Computed values

crystal & space group & system & functional & remark & surface energy γ [J m⁻²] \\
\hline
CsTlHg2S4 (001) & #23 & - & r2SCAN & - & 0.15 \\
Nb8Ru (131) & #69 & - & r2SCAN+rVV10 & - & 2.91 \\
HfRu6P4 (11-21) & #187 & - & r2SCAN & - & 2.13 \\
Cu2InBSe4 (102) & #82 & - & r2SCAN+rVV10 & - & 0.53 \\
LaMg2Bi2 (10-12) & #164 & - & PBEsol & - & 0.48 \\
ScNi4Sn (111) & #216 & no spin & r2SCAN & - & 1.65 \\
Mg4Te3Se & Pmn21 & (230) surface & r2SCAN+rVV10 & - & 0.47 \\
ZrTi2Ni (021) & #63 & no spin & r2SCAN & - & 2.13 \\
Ti3P (001) & #86 & - & r2SCAN & - & 2.15 \\
AgCd2GaS4 & Pmn21 & (110) surface & r2SCAN+rVV10 & - & 0.47 \\
Cs2MgS2 (110) & #72 & - & r2SCAN & - & 0.21 \\
Hf2TiO6 (210) & #60 & - & r2SCAN+rVV10 & perhaps lowered by a distortion & 1.65 \\
Ga5As3Te3 (120) & #25 & - & r2SCAN+rVV10 & - & 0.68 \\
YInO3 (101) & #24 & - & r2SCAN & - & 1.26 \\
Ag3SbSe4 (110) & #31 & - & r2SCAN+rVV10 & - & 0.32 \\
Ti6AuIn & Pm-3 & (211) surface & PBEsol & - & 2.15 \\